According to r2SCAN ΔSCF on r2SCAN+rVV10 geometries, a surface W atom (bonded to O and 10 W, and to O and Ru of the adsorbate; 1.2 Å below the adsorbate-free surface's top heavy atom) beside reacted RuO4 (split into O2Ru (on W) and 2 × O (on W)) on W(110), with half a layer of O in threefold hollows (2×1) (coverage 0.88 per nm²) (remark: its lab check passed, but had no case like this; other products may be lower) has a binding energy of the W 4f7/2 photoemission line (zero at the Fermi level, calibrated using one measured line) of 31.62 eV, a binding energy offset of the tungsten 4f7/2 photoemission peak from the substrate's own peak of 0.23 eV, an initial-state contribution to the substrate-referenced tungsten 4f7/2 binding-energy shift of 0.22 eV and a final-state component of the W 4f7/2 CLS (referenced to the substrate line) of 0.01 eV.

At the PBEsol ΔSCF on r2SCAN+rVV10 geometries level, a W atom (in F6W; bonded to 6 F, and to O of the surface) of reacted WF6 (turned into F6OW (with O from the slab, on Al)) on AlN(10-10) with 1 ML of OH on Al and 1 ML of H on N (1 ML = one per top-layer atom of that element) (surface concentration Γ = 1.08 nm⁻²) (remark: its lab check passed, but had no case like this; the surface is metastable, as it has a lower form; its calibration, in a metal, may not carry over; other products may be lower; less sure, as electrons probably drifted into a level that the hole pulls down; functionals disagree widely; less sure for a transition metal in a compound) shows an EB(W 4f7/2) (adsorbate-free surface E_vac = 0, calibrated to one experimental line) of 41.59 eV.

According to HSE06 ΔSCF on r2SCAN+rVV10 geometries, a W atom (in Cl3HSW; bonded to 3 Cl and S, and to O of the surface) of the adsorbed product of the step O-WCl4* + H2S → O-WCl3(SH)* + HCl (earlier: WCl5 binds at O-H and loses Cl as HCl) on low-cristobalite SiO2 (101) facet terminated by single silanols at 4.9/nm² (surface concentration Γ = 0.61 nm⁻²) (remark: its lab check passed, but had no case like this; its calibration, in a metal, may not carry over; the product may have lower forms; about the mean of a spin-split line; less sure for a transition metal in a compound) has an EB(W 4f7/2) (adsorbate-free surface E_vac = 0, calibrated to one experimental line) of 41.43 eV.

According to HSE06 ΔSCF on r2SCAN+rVV10 geometries, a W atom (in F5W; bonded to 5 F, and to As of the surface) of the adsorbed product of the step WF6 → WF5* + F* on bare, unpassivated (110) GaAs (surface concentration Γ = 0.74 nm⁻²) (remark: its lab check passed, but had no case like this; its calibration, in a metal, may not carry over; the product may have lower forms; less sure, as electrons probably drifted into a level that the hole pulls down; less sure for a transition metal in a compound) has an EB(W 4f7/2) (adsorbate-free surface E_vac = 0, calibrated to one experimental line) of 40.71 eV.

According to RPBE ΔSCF on r2SCAN+rVV10 geometries, a W atom (in F5W; bonded to 5 F, and to Rh of the surface) of the adsorbed product of the step WF6 → WF5* + F* on bare Rh(111) (coverage 1.01 per nm²) (remark: its lab check passed, but had no case like this; its calibration, in a metal, may not carry over; the product may have lower forms; less sure for a transition metal in a compound) has a binding energy of the W 4f7/2 photoemission line (zero at the Fermi level, calibrated using one measured line) of 34.04 eV.

According to RPBE ΔSCF on r2SCAN+rVV10 geometries, a W atom (bonded to 5 Cl, and to 2 Si and 2 Ni of the surface) of intact adsorbed WCl5 on bare (010) surface of NiSi (space group Pnma, b < a and b < c) (surface concentration Γ = 0.89 nm⁻²) (remark: its lab check passed, but had no case like this; the thin slab distorts; the surface is metastable, as it has a lower form; its calibration, in a metal, may not carry over; at best metastable, as a reacted form is lower; about the mean of a spin-split line; less sure for a transition metal in a compound) has a binding energy of the W 4f7/2 photoemission line (zero at the Fermi level, calibrated using one measured line) of 31.98 eV.

At the r2SCAN ΔSCF level, a W atom (bonded to 1 C at 1.92 Å, 2 O at 2.00 to 2.15 Å and 5 W at 2.71 to 3.40 Å; bonded to the added C; 0.3 Å outside the electrode's outer plane that the polarization points towards) at C on O's site (in the electrode's outer plane that the polarization points towards) in a stack of orthorhombic Hf0.5Zr0.5O2 between W(001) electrodes with 6.0 more O per nm² (remark: atoms' shifts narrowly missed their lab check; one small model of the interface; the stack has a lower, rebuilt form; atoms move off their sites) shows a W 4f7/2 CEBE (zero at EF, scale calibrated to one measured line) of 31.57 eV and a W 4f CLS vs. the average BE in the defect-free electrode interior of 0.59 eV.

According to HSE06 ΔSCF, an added W atom (bonded to 6 O at 1.77 to 2.12 Å; 2.7 Å into the amorphous InGaZn4O7 from the interface) at W on Zn's site with added H (charge +5; 1.9 Å into the amorphous InGaZn4O7 from the interface) in a stack of a-Al2O3 on a-InGaZn4O7 (remark: atoms' shifts narrowly missed their lab check; one small model of the interface; includes a wider rearrangement of the stack; an unsure alignment) has a W 4f7/2 photoelectron binding energy Eb (from the a-InGaZn4O7 valence-band top, scale anchored to one experimental line) of 33.86 eV.